Computed values

- threefold-coordinated Ge site (two Ge neighbors, one O neighbor) with H added to its dangling bond near the Al2O3/Ge(001) boundary, 0.2 Å deep in Ge, interface 2, bottom Ge(001)/Al2O3 interface: HSE06 (remark: one site in one model; shallow levels aren't counted; a lower structure may be missing) stable charge across the gap of Ge 0.00 e